Computed values

- Li3ReH6 (Cmc2_1, #36): r2SCAN meta-GGA mean Bader charge on lithium atoms 0.88 e, mean Bader charge on rhenium atoms 0.56 e, mean Bader charge on hydrogen atoms -0.53 e
- Tl2CuVS4 (Fddd, #70): r²SCAN+rVV10 mean Bader charge on thallium atoms 0.67 e, mean Bader charge on copper atoms 0.51 e, mean Bader charge on vanadium atoms 1.55 e, mean Bader charge on sulfur atoms -0.85 e
- Pt2AgAu (P4mm, #99): r2SCAN meta-GGA mean Bader charge on platinum atoms -0.08 e, mean Bader charge on silver atoms 0.23 e, mean Bader charge on gold atoms -0.07 e
- TiV4Mo5 (P4/mmm): r2SCAN meta-GGA mean Bader charge on titanium atoms 1.08 e, mean Bader charge on vanadium atoms 0.63 e, mean Bader charge on molybdenum atoms -0.72 e
- Cd2SnSiAs4 (I-42m): r²SCAN+rVV10 mean Bader charge on cadmium atoms 0.54 e, mean Bader charge on tin atoms 0.85 e, mean Bader charge on silicon atoms 1.29 e, mean Bader charge on arsenic atoms -0.81 e
- Sm2SnS5 (Pbam, #55): r2SCAN meta-GGA mean Bader charge on samarium atoms 1.96 e, mean Bader charge on tin atoms 1.70 e, mean Bader charge on sulfur atoms -1.12 e
- BaLaPd8B2 (P6/mmm, #191): r2SCAN meta-GGA mean Bader charge on barium atoms 1.24 e, mean Bader charge on lanthanum atoms 1.67 e, mean Bader charge on palladium atoms -0.39 e, mean Bader charge on boron atoms 0.09 e
- LaCu4Ge2 (Cmmm, #65): r2SCAN meta-GGA mean Bader charge on lanthanum atoms 1.52 e, mean Bader charge on copper atoms -0.11 e, mean Bader charge on germanium atoms -0.55 e
- Y2MgCrO6 (P-1, #2): r²SCAN+U mean Bader charge on yttrium atoms 2.23 e, mean Bader charge on magnesium atoms 1.75 e, mean Bader charge on chromium atoms 2.09 e, mean Bader charge on oxygen atoms -1.38 e
- Ba5InAl5 (P-6m2, #187): r2SCAN meta-GGA mean Bader charge on barium atoms 1.04 e, mean Bader charge on indium atoms -1.88 e, mean Bader charge on aluminum atoms -0.66 e
- yttrium sesquibromide (C2/m, #12): r²SCAN+rVV10 mean Bader charge on yttrium atoms 1.15 e, mean Bader charge on bromine atoms -0.77 e
- C9H13F6N2O2PRu (P1, #1): r²SCAN+rVV10 mean Bader charge on nitrogen atoms -1.11 e, mean Bader charge on hydrogen atoms 0.22 e, mean Bader charge on ruthenium atoms 1.08 e, mean Bader charge on carbon atoms 0.19 e, mean Bader charge on phosphorus atoms 3.99 e, mean Bader charge on oxygen atoms -1.22 e
- Ba2Sr2As2O (I4/mmm, #139): r²SCAN+rVV10 mean Bader charge on barium atoms 1.33 e, mean Bader charge on strontium atoms 1.41 e, mean Bader charge on arsenic atoms -1.98 e, mean Bader charge on oxygen atoms -1.52 e
- Y6CoIr (Pmc2_1, #26): r2SCAN meta-GGA mean Bader charge on yttrium atoms 0.99 e, mean Bader charge on cobalt atoms -2.77 e, mean Bader charge on iridium atoms -3.19 e
- Rh3Zn2Ge2 (R-3m, #166): r2SCAN meta-GGA mean Bader charge on rhodium atoms -0.57 e, mean Bader charge on zinc atoms 0.44 e, mean Bader charge on germanium atoms 0.41 e
- Bi2TeO5 (P2_1/c, #14): r2SCAN meta-GGA mean Bader charge on bismuth atoms 1.95 e, mean Bader charge on tellurium atoms 2.33 e, mean Bader charge on oxygen atoms -1.25 e